We ran r2SCAN meta-GGA on Cr3Rh3Ir2 (space group Immm) and found that its interband part of Im ε(ω) at a photon energy of 3 eV is 27 and its interband part of Im ε(ω) at a photon energy of 5 eV is 6.8.